Simulation summary

Ta4Ru5Zn in P4/mmm, (110) surface plane, 4.5 Å film by LDA (remark: doubtful) -> density of states within about 0.2 eV of the Fermi level 0.729 states/eV per atom
Ta2NbGa2 in P4/mbm, (100) surface plane, 13.7 Å film by WC -> density of states within about 0.2 eV of the Fermi level 0.612 states/eV per atom
MgAu2AgAl2 in P-3m1 by LDA -> density of states within about 0.2 eV of the Fermi level 0.255 states/eV per atom
MgIrZn2 in I4/mmm by MS-PBEl -> density of states within about 0.2 eV of the Fermi level 0.342 states/eV per atom, mean Fermi velocity 7.157 10⁵ m/s
AgIn4 in I4/m, (110) surface plane, 9.8 Å film by optB88-vdW (remark: doubtful: the k-mesh, or the interpolation on it, may be too coarse) -> density of states within about 0.2 eV of the Fermi level 0.475 states/eV per atom
Pd4Au4Ag, slab cut parallel to the (100) plane, about 8 Å thick (on the ordered crystal's own axes), with Li for the outermost Au by HSE (remark: doubtful) -> density of states within about 0.2 eV of the Fermi level 0.406 states/eV per atom
Heusler Zr2TiAl, (110) surface plane, 9.5 Å film by HSE -> density of states within about 0.2 eV of the Fermi level 0.638 states/eV per atom, spin polarisation near the Fermi level -23.86 %, largest spin moment on one atom 1.847 μB
VRh3 in Pm-3m, (111) surface, 4.3 Å film by HSE -> density of states within about 0.2 eV of the Fermi level 0.864 states/eV per atom
LaPd8In2 in P-1, (010) surface plane, 6.2 Å film by r²SCAN (remark: doubtful) -> density of states within about 0.2 eV of the Fermi level 0.334 states/eV per atom
W4Ir5Zn in P4/mmm, (110) surface plane, 7.8 Å film by GGA-PBEsol -> density of states within about 0.2 eV of the Fermi level 0.849 states/eV per atom
Y4AuAl3 in P4/mmm, (110) surface, 10.1 Å film by r²SCAN+SOC -> density of states within about 0.2 eV of the Fermi level 0.606 states/eV per atom
MoCoGe, slab cut parallel to the (001) plane, about 14 Å thick (on the ordered crystal's own axes) by HISS -> density of states within about 0.2 eV of the Fermi level 0.469 states/eV per atom
D011 NiAl3, (001) surface plane, 4.8 Å film by GGA-PBEsol -> density of states within about 0.2 eV of the Fermi level 0.347 states/eV per atom
Ta2MoS5Se in Cm, 2D slab, 1 layer by HSE06+D3(BJ) -> density of states within about 0.2 eV of the Fermi level 0.476 states/eV per atom
YPtSn in P-62m by r²SCAN -> density of states within about 0.2 eV of the Fermi level 0.293 states/eV per atom
Co2PdSi2 in P4/mbm, (100) surface plane, 9.9 Å film by vdW-DF-C09 -> density of states within about 0.2 eV of the Fermi level 0.688 states/eV per atom
Ti2MoAu in P4/mmm by HSEsol -> density of states within about 0.2 eV of the Fermi level 0.626 states/eV per atom, mean Fermi velocity 3.983 10⁵ m/s
GeSiC in I41md by LDA -> density of states within about 0.2 eV of the Fermi level 0.136 states/eV per atom
Mn2Co2SiGe in P-6m2, (11-20) surface plane, 7.9 Å film by vdW-DF2 -> density of states within about 0.2 eV of the Fermi level 0.933 states/eV per atom, spin polarisation near the Fermi level -6.90 %, largest spin moment on one atom 2.392 μB
Nb4VIr5 in P4/mmm, (101) surface plane, 11.2 Å film by LDA -> density of states within about 0.2 eV of the Fermi level 0.837 states/eV per atom
U2Co2Sn in P4/mbm, (100) surface plane, 3.6 Å film by GGA-PBEsol -> density of states within about 0.2 eV of the Fermi level 2.425 states/eV per atom, spin polarisation near the Fermi level 62.19 %, largest spin moment on one atom 2.167 μB
Ca3Pd2Ag in P4/mmm by HISS -> density of states within about 0.2 eV of the Fermi level 0.308 states/eV per atom
TiMo4 in R-3m, (0001) surface, 13.6 Å film by r²SCAN -> density of states within about 0.2 eV of the Fermi level 0.622 states/eV per atom
IrB in P-6m2, (11-20) surface plane, 7.5 Å film by SOGGA -> density of states within about 0.2 eV of the Fermi level 0.478 states/eV per atom